{"formula": "SF6 adsorbed on bare Ni(111)", "case": "coverage 1.20 per nm², intact", "xc": "r2SCAN+rVV10", "remark": "at best metastable, as a reacted form is lower in r2SCAN+rVV10", "closest nonbonded contact between adsorbate F and surface Ni [angstrom]": 3.04, "largest Δd(S-F) on adsorption [angstrom]": 0.006}